{"formula": "thermal ALD recipe for Ru on Ru(10-15) (pulse order: (EtC6H5)Ru(1,3-chd), NH3)", "case": "doses: 10 Pa for 2 s then 100 Pa for 10 s, with 5 s purges, PhEt: ethylbenzene, chd: 1,3-cyclohexadiene", "xc": "a mean-field microkinetic model on RPBE//rev-vdW-DF2 (worse than guessing on published processes)", "remark": "this model missed its lab check; every site acts as a step edge in the model; the precursor already loosens a ligand as it lands; the model has no sink for the precursor's carbon, so any that stays limits growth; unlimited, CVD-like growth from an endless supply of gas, with solid C favoured; not yet steady", "net areal density of Ru atoms added per cycle at 200 °C [atoms/nm²]": 0.73}